DFT results

cyclo[CCHCHCHCH]_ad + O_ad → cyclo[CCCHCHCH]_ad + OH_ad on the (100) surface of Ir; r2SCAN+rVV10//rev-vdW-DF2 (remark: not checked against measurements); ΔE_rxn (species adsorbed separately): -0.19 eV
elementary step CHCHCCHCHCHO* + O* → CHCHCCHCHCO* + OH* on Rh(100); optB88-vdW//rev-vdW-DF2 (remark: not checked against measurements); ΔE_rxn (species adsorbed separately): -0.49 eV
reaction Hf(MeCp)(NH)* → Hf(NH)* + (MeCp)* on Hf/N-terminated HfN(100); RPBE//rev-vdW-DF2 (remark: this method puts whole depositions too far uphill); ΔE_rxn (species adsorbed separately): 1.37 eV